Formula, Space group, Theory, per-atom electron population of the occupied O(2p) states, O 2p-band center vs. VBM (occupied states) [eV]
rhombohedral Ba7Pt(BO3)6, "R-3, #148", r2SCAN, 5.1, -2.39